compound  symmetry  system  functional  remark  result
Y<sub>2</sub>Ge  P31m, trigonal  neutral Y vacancy (V<sub>Y</sub>) (12-fold site), 27 atoms per supercell  HSE06 hybrid DFT  -  density of states within about 0.4 eV of the Fermi level 0.787 states/eV per atom
Sc<sub>2</sub>Ni<sub>4</sub>GaGe<sub>3</sub>  P-4m2, tetragonal  In dopant on a Ge site (In<sub>Ge</sub>) (4-fold site), substitution level 1/12  DFT-LDA  doubtful: it includes the strain energy of another functional's geometry  substitution energy 1.09 eV
Mn<sub>2</sub>Au<sub>3</sub>Al  P4mm, tetragonal  -  MACE-MPA-0 (machine-learned potential)  -  volume 16.6 Å³/atom
Ni<sub>6</sub>BSi<sub>2</sub>  P31m, trigonal  neutral Ni vacancy (V<sub>Ni</sub>) (13-fold site), 27-atom supercell, referenced to the pure elements  AM05  doubtful: it includes the strain energy of another functional's geometry  defect formation energy 1.39 eV
Ti6Ta2Mo  P-3  -  HSE06 hybrid DFT  -  density of states within about 0.4 eV of the Fermi level 0.614 states/eV per atom
PdPtCo<sub>2</sub>Ge<sub>2</sub>  P4mm, tetragonal  neutral Co-on-Pt antisite (Co<sub>Pt</sub>), 24 atoms per supercell  r2SCAN meta-GGA  -  mean outward shift of the defect site's first shell of neighbours -0.040 Å; largest shift of a host atom 0.301 Å
Na<sub>5</sub>GaGe<sub>2</sub>  P2<sub>1</sub>/m, monoclinic  (100) facet, t<sub>film</sub> = 11.1 Å  HISS  doubtful: it includes the strain energy of another functional's geometry  surface energy 0.36 J/m2
Ge6S3Se2Te  Cm  Cl substituting for Se (site 2 of 2), 1 in 6  DFT (PBEsol)  -  lattice constant a 12.73 Å; lattice constant b 3.879 Å; lattice constant c 11.30 Å; mean distance from the doped site to its 6 nearest neighbours 2.884 Å; change in volume per atom -0.107 %
GeSi5C2  P3m1  P substituting for C (next to 4 Si), 1 in 8  MS-PBEl  -  density of states within about 0.4 eV of the Fermi level 0.167 states/eV per atom
AgCrO<sub>3</sub>F  C2/m, monoclinic  P dopant on an O site (P<sub>O</sub>) (1-fold site), substitution level 1/12  rVV10  -  computed widest gap near the Fermi level 0.332 eV; computed gap between filled and empty levels 0.318 eV
CaMg<sub>5</sub>Ag<sub>2</sub>  Immm, orthorhombic  (100) facet, t<sub>film</sub> = 7.2 Å  HSE06 hybrid DFT  -  work function 3.35 eV
TiBiSe<sub>2</sub>  P-6m2, hexagonal  (11-20) facet, t<sub>film</sub> = 7.0 Å  r2SCAN meta-GGA  -  mean distance to the nearest neighbour 2.599 Å; distance between the film's outermost nuclei 5.460 Å; shortest distance between two atoms 2.430 Å